DFT results

| formula | symmetry | system | method | remark | result |
|---|---|---|---|---|---|
| O in-diffusion at Al/Ni-terminated NiAl(110) | - | O_ads → O_sub for the weakest-bound of 7 adatoms per cell (10.0 atoms nm⁻²), minimum-energy sites, subsurface site taken within the first 2.15 Å, coadsorbates staying on the surface | BEEF-vdW + harmonic transition-state theory on rescaled rev-vdW-DF2 geometries and vibrations | not checked against measurements; the saddle leads to a state with another adatom moved | common logarithm of the first-order rate constant (s⁻¹) at 200 °C -4.1; common logarithm of the first-order rate constant (s⁻¹) at 300 °C -1.1; common logarithm of the first-order rate constant (s⁻¹) at 400 °C 1.0 |
| initially unpassivated molybdenum (100) surface with fluorine adsorbed to an areal density of 15.2 atoms/nm² | - | removal of one surface atom as MoF4(g), in-plane supercell area: 0.79 nm2 | r2SCAN+rVV10 | not checked against measurements; an upper bound; r2SCAN+rVV10's magnetism here may be an artefact | energy required for removal at the least strongly held site found, any ligands being taken from the surface 4.81 eV |
| low-density amorphous InGaZnO4 (mass density 5.24 g/cm³) containing an O_i defect | - | at a site where it rests at charge 0 as a peroxide ion, with O bonded to Ga at 1.93 Å, In at 2.14 Å, and O bonded to In at 2.24 Å, Zn at 2.31 Å, In at 2.31 Å | DFT-r2SCAN | a learned potential made the glass; not checked against measurements, and a related check on crystals missed; a single hole may be bound too weakly; one site in one model | trap depth E_c − E_t (0/-1) 0.55 eV; trap depth E_c − E_t (-1/-2) 0.71 eV; trap level E_t − E_v (0/-1) 0.72 eV; trap level E_t − E_v (-1/-2) 0.56 eV |
| single gas-phase pair of neutral N and Rb atoms | - | spin-polarized (unrestricted), lowest state found | scalar-relativistic r2SCAN | spin-contaminated, so the true ground state's may differ | net number of unpaired electrons at 0.3 Å 0.00; net number of unpaired electrons at 0.35 Å 0.00 |
| C | Fd-3m | slip by 1/2[1-10] on (111), in the glide set | LDA on r2SCAN geometries | not checked against measurements | γ_usf with in-plane atomic positions held fixed and relaxation along the plane normal 14741 mJ/m² |
| bare W(110) surface | - | reaction MoO2Cl2 → MoOCl2* + O* at a full inhibitor layer of butanethiol (bound by BuSH → C4H9* + S* + ½ H2; 2.7 per nm²), 1.48 nm² periodic slab model | optB88-vdW//r2SCAN+rVV10 | not checked against measurements; the inhibitors move aside, over an unknown barrier | reaction energy from the separated reactants to the adsorbed products -2.96 eV |
| Ta | No. 229 | isolated [110] nanowire with a diameter of 0.63 nm, made, 8 atoms/cell, 300 K, I ∥ wire axis | PBEsol + non-self-consistent spin-orbit coupling on rescaled r2SCAN geometries | not checked against measurements; functionals differ widely on its moments; its moments gain little, and may vanish with more k-points | ballistic-limit conductance (chemical potential shift Δμ = -0.2 eV) 5.30 G₀; ballistic-limit conductance (chemical potential shift Δμ = -0.1 eV) 5.74 G₀; ballistic-limit conductance (chemical potential shift Δμ = +0.1 eV) 4.03 G₀; ballistic-limit conductance (chemical potential shift Δμ = +0.2 eV) 3.85 G₀ |
| structurally distorted (100)-oriented cubic TaN with a bare surface | - | Si atom (in H2ISi; bonded to 2 H and I, and to Ta of the surface) of reacted SiH2I2 (split into H2ISi (on Ta) and I (on Ta)), coverage 0.65 × 10¹⁴ cm⁻² | r2SCAN+rVV10 | the thin slab distorts; the surface is metastable, as it has a lower form; other products may be lower | bond length d(Si-H) 1.49 Å; bond length d(Si-I) 2.69 Å; Si–Ta bond length to the surface 2.64 Å; height z (z = 0 at the top heavy atom of the adsorbate-free surface) 2.0 Å |
| HCl on the GaN(0001) surface with three Cl atoms per four top-layer Ga | - | adsorbed as the whole molecule, 0.95 per square nanometre | RPBE-D3//r2SCAN+rVV10 | not checked against measurements; the slab has an unscreened polarization field | adsorbate binding energy E_b (more negative = stronger binding) -0.18 eV |
| atomic H adsorbed on α-cristobalite SiO2(101) with 4.9 F per nm² | - | coverage of 0.61 × 10¹⁴ cm⁻² | r2SCAN+rVV10 | - | surface distortion energy 0.00 eV; interaction term of the adsorption energy, with adsorbate and surface in their deformed geometries -0.08 eV; nonlocal vdW term of the adsorption energy -0.03 eV; ΔZPE of adsorption 0.03 eV; harmonic wavenumber of the highest-frequency adsorbate mode 196 cm^-1 |
| β-Si3N4(0001) with 6.0 NH2 and 6.0 NH per nm² | - | etch step (*N)2SiF2 + H(g) → (*N)SiHF2 + *N• (H• breaking the Si-N back bond, from the Si side; once the site has reacted with 1 HF; the site also has a dative bond to *NH2), 1.50 nm² cell | r2SCAN+rVV10 | not checked against measurements | adsorption energy E_ads prior to reaction, with negative values for exothermic adsorption -0.16 eV; ΔE_rxn (separated reactants → product) 0.25 eV |
| B adsorbed atomically on PtSi(011) with Si termination (axes b < a < c) | - | - | rev-vdW-DF2 | this method missed its lab check | reaction energy of formation from gaseous BH3 and gaseous H2 0.34 eV |
| Ge | No. 227 | Ge-site V at the (111) ISF, net charge +1, measured from its energy on the bulk site | r2SCAN (VASP) | not checked against measurements; the charge may not stay on the guest | E_site at d = 0.4 Å from the fault center (hexagonal layer) -0.036 eV; E_site at d = 2.9 Å from the fault center (hexagonal layer) -0.014 eV; site energy at 3.7 Å from the fault center (cubic stacking) -0.037 eV; site energy at 10.3 Å from the fault center (cubic stacking) -0.002 eV |
| gas-phase reaction CH3C(CH3)C(CH3)CH3 → dmbd + H2 | - | dmbd: 2,3-dimethylbutadiene | CCSD(T)//PBE0-D3(BJ) | the same calculation in ωB97M-V missed its lab check on main-group barriers | activation enthalpy of an individual reaction step at 298 K 261.6 kJ mol⁻¹ |
| Co | No. 194 | (0001) cleavage through a layer of substitutional Te on Co sites, Te coverage 4.78 atoms nm⁻² or 1 per 4 primitive 1×1 cells of the plane, no net cell charge, cut through a 1.98 Å interlayer gap, Te embedded in the bulk before separation | DFT-PBEsol | - | Te Bader charge 0.16 e; closest Te-Co contact 2.457 Å; magnetic moment on the Te atom 0.05 μ_B; length increase ΔL perpendicular to the sheet 0.22 Å |
| monoclinic (P21/c) ZrO2 with Y on 12.5% of the cation sites, Ge on 6.25% of the cation sites and compensating vacancies on 3.12% of the O sites | - | stress-free, one quasi-random Zr26Y4Ge2O62 cell | DFT (LDA) | not checked against measurements | mean optical dielectric constant 5.03 |
| amorphous oxide of In and Zn in the atomic ratio 1:1 | - | O atom (bonded to 4 In; 3.08 Å from the defect) at interstitial H (charge -1; as H on metal; nearest metals In at 2.0 Å, In at 2.0 Å, Zn at 2.8 Å, In at 2.9 Å and In at 3.8 Å) | DFT-r2SCAN | not checked against measurements; a learned potential made the glass; usually not the lowest form at this charge; without the cell's charged background, about 0.2 eV higher per unit of positive charge; with the core hole its sign may differ | ΔE_B(O 1s, initial state) with respect to the pristine-film O average 0.02 eV; O 1s binding energy shift in the initial-state approximation, relative to the same atom without the defect -0.15 eV |
| amorphous indium gallium zinc oxide with an atomic ratio of In:Ga:Zn = 3:2:1 | - | O atom (bonded to 1 In, 1 Ga and 1 Zn; 2.74 Å from the defect) at an O vacancy (charge 0; the missing O was bonded to 2 In and 1 Zn; nearest metals In at 1.6 Å, In at 2.3 Å, Ga at 2.8 Å, Zn at 2.9 Å and Ga at 3.4 Å) | DFT-r2SCAN | such values missed their lab check; a learned potential made the glass | C_Q(¹⁷O) 4.24 MHz; asymmetry parameter η of the electric field gradient tensor 0.46 |
| gaseous Ru(C5Me5)(S2CNMe2)(CO) | - | from the crystal with space group P-1, 4 formula units per primitive cell | rev-vdW-DF2 | - | total dipole moment 4.20 D; average Ru–C bond length 2.165 Å; average Ru–S bond length 2.400 Å |
| hydrogenated amorphous silicon carbonitride (SiCN:H) with 39% H (modelled as Si36N22C28H54) | - | reaction Si-N + H2S → Si-SH + H-N of one molecule with one Si-N bond, at one 1.71 Å bond picked for a low transition state, with the attacked Si bonded to 4 N, and the leaving N to 1 H and 2 Si at angles of 112° and 127° to the bond | r2SCAN+rVV10 | barely checked against measurements; the glass is a bond-switching model; probably about 0.2 eV too low, to judge by coupled cluster on molecules; the attacked bond doesn't fully break; a higher saddle may lie on the way; the product is barely a minimum | relative TS energy ΔE_TS (w.r.t. the gas-phase reactant and guest-free glass) 0.14 eV; E_a (from the molecule's lowest state next to the bond) 0.55 eV |
| single gas-phase pair of neutral He and Ar atoms | - | lowest electronic state found, relative to the separated-atom limit | scalar-relativistic MP2 | the same calculation in r2SCAN missed its lab check on noble gases' repulsion below 80 eV | interatomic potential at 0.6 Å 77.13 eV; interatomic potential at 0.7 Å 50.20 eV; interatomic potential at 0.8 Å 36.08 eV; interatomic potential at 0.9 Å 27.03 eV; interatomic potential at 1 Å 20.12 eV; interatomic potential at 1.1 Å 14.88 eV |
| H-terminated Si(100)-(2×1), one H per dimer atom | - | etch step (*Si)2(*SiH)Si(OH) + H2O(g) + NH3(g) → (*Si)2Si(OH)2 + *SiH2 + NH3(g) (H2O breaking the Si-Si dimer bond, with NH3 as the proton's relay), in-plane supercell area: 1.18 nm2 | r2SCAN+rVV10 | this method missed its lab check on barriers; a higher saddle may lie on the way; a lower path may exist; the saddle covers only part of the step | forward activation barrier starting from the adsorbed reactant 0.84 eV; E_TS − E_separated reactants -0.12 eV; reverse barrier from the adsorbed products 1.59 eV |
| stack of α-In2Se3-type In2S3 (fourfold side down), α-In2Se3-type In2S3 (fourfold side up) and α-In2Se3-type In2S3 (fourfold side up) (bottom to top) in AbBcA BaCcB CbAaC stacking | - | stacking notation starts at the bottom, capitals mark anions | optB86b-vdW | not checked against measurements; rough, as the gap is nearly or fully closed | mean electrostatic potential at the atomic positions in layer 2 referenced to that in layer 1 (bottom layer counted first) -76.3 mV; mean electrostatic potential at the atomic positions in layer 3 referenced to that in layer 2 (bottom layer counted first) 1144.2 mV |
| reaction Ti(CH3)2Cp2* → Ti(CH3)Cp2* + CH3* on Si-terminated C49-TiSi2(021) (axes a < c < b) | - | - | harmonic transition-state theory on RPBE//rev-vdW-DF2 | only an estimate, as no saddle converged | log10 k_fwd (s⁻¹) at 200 °C 4.2; log10 k_fwd (s⁻¹) at 300 °C 5.5; log10 k_fwd (s⁻¹) at 400 °C 6.5; log10 of the reverse reaction rate per site in s⁻¹ at unit coverages and 300 °C -0.3; log10 of the fraction of gas-phase collisions with the surface that lead to reaction at 300 °C -13.2 |